First-principles data

ordered Mg0.5Hg0.5Se0.125S0.125Te0.75 [Cm] by r2SCAN+rVV10 (remark: doubtful: it includes the strain energy of another functional's geometry) -> formation energy referenced to the P3m1 phases of Mg2Hg2STe3 and Mg2Hg2SeTe3 -0.213 meV/atom